Computed values

Within B3LYP-D4/C-PCM, the second transition state in the aqueous cleavage of the In-P bond of In(OH)2(H2O)-PH2 (a cluster model of InP) by acid hydrolysis with H3O⁺ (3 further explicit waters, etchant at 1 mol/L, hydrolysis; at this point: In-P breaks) is found to have a distance between the central In and the leaving P of 3.627 Å and an imaginary frequency (absolute value) of 53 1/cm.
Within B3LYP-D4/C-PCM, the third transition state in the aqueous oxidation of the In-P bond of In(OH)2(H2O)-PH2 (a cluster model of InP) by H2O2 with H3O⁺ (3 further explicit waters, etchant at 1 mol/L, its parts already together, multistep oxidation; at this point: In-O forms) is found to have a distance between the central In and the leaving P of 2.601 Å, an imaginary frequency (absolute value) of 67 1/cm, a length of the partially formed In-O bond of 2.866 Å and a forming bond–leaving group bond angle of 70 °.
Within B3LYP-D4/C-PCM, the second intermediate in the aqueous oxidation of the In-P bond of In(OH)2(H2O)-PH2 (a cluster model of InP) by H2O2 with H3O⁺ (3 further explicit waters, etchant at 1 mol/L, its parts already together, multistep oxidation; at this point: with the bond whole and a new group other than water on the metal after the oxidant has split) is found to have a distance between the central In and the leaving P of 2.584 Å.